Simulation summary

[PBE+D3(BJ)] rhombohedral Ca₂P (space group R-3m): N(E) within ~0.2 eV of E_F = 0.686 states/eV per atom, ⟨v_F⟩ = 2.774 10⁵ m/s
[GGA-PBEsol] tetragonal Mg₆N₂PSb (space group P4/mmm), uniaxial strain ε = -3.6% along [110]: theoretical min. direct gap = 0.983 eV